| crystal | space group | system | theory | remark | result |
|---|---|---|---|---|---|
| gas-phase reaction SnEt4 → SnHEt3 + C2H4 | - | - | PBE0-D3(BJ) | not checked against measurements | reaction enthalpy at 298 K 119.8 kJ/mol; reaction entropy at 298 K and 1 bar 165 J/(mol K) |
| H⁻ + (CF3)2CCH channel in DEA to gaseous (CF3)2C=CH2 | - | parent molecule: hexafluoroisobutene | PBE0-D3(BJ)//ωB97X-D3(BJ) | not checked against measurements | thermochemical threshold energy at 0 K 4.13 eV |
| gas-phase oxidative addition MoCp(CO)(NO) + SiH4 → MoH(SiH3)Cp(CO)(NO) | - | - | PW6B95-D3(BJ)//ωB97X-D3(BJ) (ωB97X-V for some structures) | the same calculation in ωB97M-V missed its lab check on transition metals' reaction enthalpies; the bond is only partly broken in the product | reaction enthalpy at 298 K -143.4 kJ/mol |
| amorphous In-Ga-Zn oxide (In:Ga:Zn = 1:1:4) | - | Zn atom (bonded to 5 O at 1.98 to 2.25 Å), defect-free, quenched sample 1 | LAK on r2SCAN geometries | such values missed their lab check; a learned potential made the glass | quadrupole coupling C_Q of ⁶⁷Zn -13.4 MHz |
| ZrO2 in the tetragonal P42/nmc phase | - | clamped to the polar phase's (101) plane at -2% biaxial strain, in its own lowest orientation | r2SCAN+rVV10 | not checked against measurements | mean optical permittivity 5.10 |
| clean Mo(110) | - | reaction [CH3S]* + MoO2Cl2 → Cl* + [CH3S]MoO2Cl at a full inhibitor layer of methanethiol (bound by MeSH → CH3S* + ½ H2; 7.8 per nm²), 1.54 nm² cell | rev-vdW-DF2//r2SCAN+rVV10 | not checked against measurements; an unconfirmed saddle | transition-state energy (relative to the separated reactants) 0.86 eV |
| gaseous PtI2⁺ | - | doublet, cation of: platinum diiodide | ωB97X-D3(BJ) | the ion may have a lower form | shortest Pt-I distance (center to ligand) 2.386 Å; longest Pt-I distance (center to ligand) 2.431 Å; I-Pt-I angle 91 degrees |
| cleavage of the Si–O bond by aqueous OH⁻ in the Si(OSiH3)F2-OSiH3 cluster model of SiO2 | - | 3 further explicit waters, etchant at 1 mol/L, associative path | ωB97M-V/SMD//B3LYP-D4 | this method missed its lab check | gas-phase electronic part of the Gibbs energy barrier at 25 °C 62.5 kJ/mol; continuum solvation part of the Gibbs energy barrier at 25 °C 3.9 kJ/mol; zero-point part of the Gibbs energy barrier at 25 °C -4.1 kJ/mol; thermal enthalpy part of the Gibbs energy barrier at 25 °C -2.5 kJ/mol; entropic (-TΔS) part of the Gibbs energy barrier at 25 °C 5.9 kJ/mol |
| α-Al2O3 | R-3c | Cu on Al's site, charge +1, spin 1/2, about C1 symmetry, nucleus: Cu with 6 O at 1.86 to 1.99 Å, part of the defect and with the most spin | r2SCAN on HSE06 geometries | not checked against measurements | quadrupole coupling eQVzz/h of ⁶³Cu -50.6 MHz |
| the gas-phase reaction BBr3(NHMe2) → BBr3 + HNMe2 | - | - | ωB97M-V//PBE0-D3(BJ) | this method missed its lab check | bond dissociation enthalpy at 298 K 145.3 kJ/mol; Gibbs energy of reaction at 298 K and 1 bar 93 kJ/mol; Gibbs energy of reaction at 500 K and 1 bar 56 kJ/mol; Gibbs energy of reaction at 700 K and 1 bar 21 kJ/mol |
| amorphous HfO2 with 6.7 OH per nm² | - | (cyclopentadienyl)tris(dimethylamido)hafnium adsorbed on a full inhibitor layer of butyltrihydroxysilane (bound by Si(nBu)(OH)3 + OH* → SiC4H11O3* + H2O; 4.2 per nm²), 1.19 nm² cell | ωB97M-V//r2SCAN+rVV10 | not checked against measurements; one patch of a glass that a learned potential made; the reference layer relaxed to a lower form | molecular adsorption energy (negative if bound) -0.97 eV |
| clean amorphous InGaZnO4 surface | - | Si atom (in C6H18N3Si; bonded to 3 N, and to O of the surface) of reacted SiH(NMe2)3 (split into C6H18N3Si (on O and Zn) and H (on Ga)), coverage 0.86 per nm² | PBEsol ΔSCF on r2SCAN+rVV10 geometries | its lab check passed, but had no case like this; one small patch, and a learned potential made the glass; other products may be lower | core-level Si 2p3/2 binding energy (from the vacuum level of the adsorbate-free surface, calibrated to one measured line) 107.30 eV |